{"compound": "Ga2PAs", "space_group": "R-3m", "observed": "GaP0.5As0.5 (alloy, F-43m): band gap = 2.05 eV", "method": "DFT (PBEsol)", "theoretical band gap [eV]": 0.35}
{"compound": "Na2TlPS4", "space_group": "I-42m, No. 121", "method": "MS2", "remark": "doubtful", "mean electron mass [m_e]": 0.58}